DFT results

formula & space group & theory & remark & result \\
\hline
ThY$_3$H$_6$ & R$\bar{3}$m, rhombohedral & r2SCANh & the crystal is unstable & energy required to liberate one H$_2$ molecule 2.35 eV per molecule \\
GaNaH$_4$ & I4$_1$/amd, tetragonal & r2SCANh & the crystal is unstable & energy required to liberate one H$_2$ molecule 0.09 eV per molecule \\
RhMgLiH$_6$ & F$\bar{4}$3m, cubic & DFT (r2SCAN) & - & energy required to liberate one H$_2$ molecule 0.63 eV per molecule; weight fraction released as H$_2$ in the first step 1.44 % \\
BeH$_5$B & I2$_1$2$_1$2$_1$, orthorhombic & DFT (r2SCAN) & the crystal is unstable & energy required to liberate one H$_2$ molecule 0.05 eV per molecule \\